With PBE0-D3(BJ), we obtain for the gas-phase reaction Pd(guan)2 → Pd(guan) + guan (guan: N,N'-diisopropyl-2-dimethylamidoguanidinato) a minimum Pd-N distance to the leaving ligand in the reactant of 2.050 angstrom, a longest Pd-N bond length to the leaving ligand in the reactant of 2.069 angstrom, a total WMBO to the leaving ligand of 0.84, a QTAIM charge of the leaving ligand in the reactant of -0.37 e and an electronic dissociation energy with fragments kept at their geometries in the reactant of 442 kJ mol⁻¹.